First-principles data

Task: estimate the PET-OMat-S (machine-learned potential) result for Sr3SeTe2 [Immm].
Answer: cell volume per atom 35.8 A^3/atom